{"compound": "Mo2IrO6", "space_group": "P-3m1", "system": "at 2.5 gigapascals", "method": "r2SCAN", "remark": "not the ground state", "change in volume [%]": -0.828}
{"compound": "Ti3NO2", "space_group": "P-3m1", "method": "MACE-MPA-0 (machine-learned potential)", "volume [Å³/atom]": 9.8}
{"compound": "NbTiCSi", "space_group": "R3m", "method": "r2SCAN", "formation energy [eV/atom]": -0.63}
{"compound": "C8H12S4", "space_group": "P-1", "method": "r²SCAN+D3(BJ)", "volume [Å³/atom]": 11.0}
{"compound": "Ba2LaTaO6", "space_group": "R-3", "system": "-1.5% biaxial strain in the (11-20) plane, other dimensions held", "method": "HSE06", "remark": "doubtful: the cells may differ in a second way, such as a distortion that only some of them made, so their differences needn't come from the stated change", "electron effective mass [m_e]": 0.75}
{"compound": "Sc2IrCo", "space_group": "P4/mmm", "system": "ordered, space group P4/mmm, 33% unlike pairs", "method": "optPBE-vdW", "density of states within about 0.4 eV of the Fermi level [states/eV per atom]": 0.388, "spin polarisation near the Fermi level [%]": 12.95, "largest spin moment on one atom [μB]": 0.451}
{"compound": "C8H6N2O2Te4", "space_group": "P-1", "system": "at 4 gigapascals", "method": "r2SCAN", "density of states within about 0.4 eV of the Fermi level [states/eV per atom]": 0.048}
{"compound": "Sn6Ge5Si5", "space_group": "P3m1", "system": "+2% biaxial strain parallel to (0001), zero out-of-plane strain", "method": "PBEsol", "energy relative to the unstrained cell [meV/atom]": 9.137, "mean in-plane stress, positive in tension [GPa]": 2.821}